First-principles data

Mo(110), with half a layer of O in threefold hollows (2×1), N atom (bonded to O and N, and to 2 Mo of the surface) of intact adsorbed N2O, coverage 0.89 per nm²
functional: r²SCAN on r²SCAN+rVV10 geometries
remark: at best metastable, as a reacted form is lower
ground-state QTAIM charge of N: -0.16 e
Bader atomic charge q(N) in the core-hole final state, hole charge counted: -0.46 e
ΔN_Bader of the adsorbate (core-hole state minus ground state, overestimates charge transfer): 0.94

P42/nmc tetragonal Hf0.5Zr0.5O2, Mg on 3.12% of cation sites, compensating O vacancies on 1.56% of O sites, in-plane cell vectors of the polar phase's (111) plane scaled by -3% biaxial strain, own orientation of lowest energy, one special quasi-random Zr16Hf15MgO63 cell
functional: DFT-LDA
remark: the same calculation in r2SCAN+rVV10 missed its lab check; the tetragonal cell is distorted, and is tetragonal only on average
mean static dielectric constant at fixed strain: 27.4
out-of-plane static dielectric constant (constant strain, fourfold axis ~55° from the surface normal): 30.1
smallest principal component of the clamped static dielectric tensor: 18.7
intermediate principal value of the clamped static dielectric tensor: 29.6
highest principal static relative permittivity at constant strain: 34.0

zincblende BP in F-43m, C atom occupying a B lattice site (C_B), uncharged, spin magnetic moment 1 μB
functional: PBEsol (partly with r²SCAN force constants) + T-matrix and Boltzmann transport
remark: the same calculation in r2SCAN missed its lab check; leaves out scattering by the defect's spin or reorientation; from a small supercell, whose images affect the defect strongly; sensitive to a small gap between the defect's levels
lattice thermal conductivity at 300 K for a defect concentration of 1 × 10¹⁷ cm⁻³: 495 W/(m·K)
lattice thermal conductivity at 300 K for a defect concentration of 1 × 10¹⁸ cm⁻³: 495 W/(m·K)
phonon thermal conductivity at 300 K and a defect density of 1 × 10¹⁹ cm⁻³: 489 W/(m·K)
lattice contribution to the thermal conductivity at 300 K with 1 × 10²⁰ defects per cm³: 439 W/(m·K)
300 K lattice thermal conductivity at a defect density of 1E21 cm-3: 263 W/(m·K)

NiSi in Pnma, free-standing 0.84 nm thick (001) film, 12 atomic layers, both faces Si-terminated and cut 0.59 Å above the next Ni layer
functional: DFT (r2SCAN)
remark: this method missed its lab check on elements' work functions
WF: 4.49 eV